Computed values

DFT-PBEsol gives WMnP2 (No. 194) a c33 of 383.5 GPa, a c44 of 205.7 GPa, a highest spin magnetic moment among all atomic sites of 1.578 μB, a Poisson's ratio (Hill) of 0.232, an aggregate compressional wave velocity VP of 6.430 km/s and a polycrystalline transverse sound velocity of 3.797 km/s.
r2SCANh gives Ga3AlBP5 (R3m) a volume per atom of 18.6 A^3/atom.
SevenNet-0 (machine-learned potential) predicts that PtCeSi (No. 194) has a c44 of 24.55 GPa, a Poisson's ratio (Hill) of 0.406, an aggregate compressional wave velocity VP of 3.790 km/s, a polycrystalline transverse sound velocity of 1.507 km/s and a θD from elastic constants of 185.2 K.
MACE-MPA-0 (machine-learned potential) gives FeCo4Pt (F-43m) a K0 of 226 GPa.
DFT-PBEsol predicts that Cu2InAlO4 (P2/m) (at 1.5 GPa) has a direction-averaged hole mass mh (harmonic mean) of 1.125 m0.
DFT-r2SCAN predicts that AgBaN (No. 15) has an a-axis lattice constant of 15.28 angstrom, a length of lattice vector b of 5.825 angstrom, a lattice parameter c of 9.504 angstrom, a mass density of 6.300 g/cm³, a mean nearest-neighbor separation of 2.323 angstrom and a β angle of the conventional unit cell of 104.3 °.
DFT-HSE06 predicts that Sn3Pd8 (No. 12) (+3% uniaxial strain along [100]) (remark: doubtful: the average over energy may be far from the value at the Fermi level itself, and can even change the other way) has a N(E) within ~0.4 eV of EF of 0.310 states/eV per atom.
WC predicts that AgFeO2 (silver iron oxide) (No. 194) (spins parallel) has a net magnetization of 0.26 μB/atom.